Calculated properties

gaseous NbO2Br, name: bromodioxoniobium | binary-encounter-Bethe (BEB) theory on G0W0 levels//ωB97X-D3(BJ) (remark: not checked against measurements) | total electron-impact ionization cross section at the peak 11.7 Å² | electron energy E_max at peak ionization cross section 78 eV
a-InGaZnO4, O atom (bonded to 2 In and 1 Ga; 3.98 Å from the defect) at interstitial H (charge +1; as a hydroxyl; nearest metals In at 2.5 Å, Zn at 2.5 Å, Zn at 2.5 Å, Ga at 2.8 Å and Zn at 3.1 Å) | HSE06 on r²SCAN geometries (remark: such values missed their lab check; a learned potential made the glass) | nuclear quadrupole coupling constant C_Q of ¹⁷O 4.87 MHz
bare, unpassivated (-111) surface of the monoclinic polymorph of ZrO2, surface Zr atom (bonded to 6 O, and to P of the adsorbate; 1.1 Å below the adsorbate-free surface's top heavy atom) beside intact adsorbed PH3, coverage 0.75 per nm² | r²SCAN ΔSCF on r²SCAN+rVV10 geometries (remark: its lab check passed, but had no case like this; its calibration, in a metal, may not carry over; less sure for a transition metal in a compound) | binding energy Eb of the zirconium 3d5/2 level with respect to the vacuum level of the surface without adsorbates (calibrated to one measured line) 186.85 eV
H interstitial defect in the vicinity of the monoclinic ZrO2(001)/a-SiO2 interface, 0.4 Å into the amorphous SiO2 from interface 1, bonded to 1 O at charge +1, bonded to 2 Zr at charge -1 | DFT (r2SCAN) (remark: one site in one model; its depth differs with its charge; the same calculation in HSE06 missed its lab check) | (+1/-1) charge transition level above the VBM of monoclinic ZrO2 3.47 eV
non-defective Hf–O bond near the amorphous HfO2/1L-MoS2 interface, 1.6 Å into the amorphous HfO2 from interface 1, total charge 0, reaction: Hf-O + H2 → Hf-H + H-O | r²SCAN+rVV10 + harmonic transition-state theory (remark: one path at one site in one model; only H's modes are counted; no tunnelling; not checked against measurements) | hydrogen-to-deuterium isotope effect on the forward reaction rate at 125 °C 3.2 | hydrogen-to-deuterium isotope effect on the forward reaction rate at 400 °C 2.3 | KIE (kH/kD) of the reverse reaction at 125 °C 2.7 | KIE (kH/kD) of the reverse reaction at 400 °C 2.1
carbon (C) (Fd-3m, No. 227), V_C-O_C pair, charge +1, spin 1/2, about Cs symmetry, nucleus: C with 4 C at 1.53 to 1.55 Å, 2.42 Å from the atom with the most spin, mean of 2 alike, the higher in isotropic coupling's size of 2 such | r²SCAN on HSE06 geometries (remark: may be spin-contaminated) | Voronoi spin population of the atom 0.038 electrons
palladium cluster (n = 3) on a bare InP(110) substrate, lowest form found, including any reaction with the surface | DFT-PBEsol (remark: the same calculation in r2SCAN+rVV10 missed its lab check; an atom lies within the surface; includes the cost of raising sunken adatoms to the surface; it reacts with the surface, and a lower structure may well be missing) | binding energy per atom relative to isolated adatoms (positive = bound) 0.28 eV
bare Cu(100) surface, one impact of a neutral 50 eV Ar atom, incident along the normal, on a line that passes 0.95 Å from Cu at the top and 1.75 Å from Cu at the top, slab at 0 K | DFT (r2SCAN) (remark: not checked against measurements; an atom ended towards the impact's periodic image; one trajectory, not a mean) | residual energy change ΔE (relaxed slab and departed species at rest minus unperturbed slab and free projectile) 1.73 eV